Calculated properties

When Rh2CdPbGe2 (space group Cm) is calculated with LDA (remark: doubtful: the cell and its end members may not have kept one structure), the mixing enthalpy with respect to Fmm2 Rh2CdPb3 and Fmm2 Rh2CdGe3 is 44.33 meV atom⁻¹.